First-principles data

* WMo<sub>4</sub>Si<sub>3</sub> (101) surface in I4/mcm, 4.4 Å thick film: r2SCAN mean distance to the closest neighbouring atom 2.523 Å, vertical distance between the film's topmost and bottommost nuclei 2.791 Å, smallest interatomic separation 2.453 Å
* RhPtCu<sub>4</sub> (110) surface in P4/mmm, 3.8 Å thick film: TM DOS within ~0.2 eV of E<sub>F</sub> 1.139 states/eV per atom
* 4H-carborundum in P6<sub>3</sub>mc, Re atom occupying a Si lattice site (site 1 of 2), substituted fraction x = 1/16: r2SCAN substitutional energy 4.95 eV
* Zr<sub>4</sub>BN<sub>3</sub> in Pm-3m: r²SCAN+SOC DOS within ~0.4 eV of E<sub>F</sub> 0.287 states/eV per atom
* BaSi2 in P4332, Ni substituting for Si, 1 in 16: r2SCAN a 6.711 Å, ⟨d⟩ from the doped site to its 3 NNs 2.312 Å, lattice volume change on a per-atom basis -1.302 %
* Ti<sub>3</sub>Si<sub>5</sub>C<sub>8</sub> in R3m: PET-MAD-S 1.6 (machine-learned potential) (remark: doubtful: the cell is unstable against strain in DFT) G<sub>H</sub> 115.2 GPa, Young's modulus (Voigt–Reuss–Hill average) 287.1 GPa, elastic constant C<sub>11</sub> 390.4 GPa, elastic constant C<sub>12</sub> 99.57 GPa, elastic constant C<sub>13</sub> 72.96 GPa, elastic constant C<sub>33</sub> 425.1 GPa
* CdCo<sub>3</sub>O<sub>4</sub> in Pm-3m: PBEsol (remark: not the ground state) average volume per atom 10.3 Å³ per atom
* KPbBi in P6<sub>3</sub>mc: HSE03 theoretical bandgap energy 0.29 eV